First-principles data

a zero-bias MIM junction of FE Hf0.5Zr0.5O2(001) (Pca2_1) with Nb(110) on both sides (8 cation planes thick, ordered alloy, bcc Nb strained to fit the film, abrupt single-domain model, polarization counted from cubic fluorite, polarized from bottom to top, with one O moved from the film's outermost layer into the electrode at the top interface, one per 79 Å², neutral cell) was studied in r2SCAN+rVV10 (remark: not checked against measurements), where its number of electrons that the defect gives the bottom electrode's own atoms (Bader) equals -0.04, its number of electrons that the defect gives the top electrode's own atoms (Bader) equals -0.48, its Bader charge of the moved O equals -1.37 e and its depth of the moved O past the electrode's first metal plane equals 1.04 Å.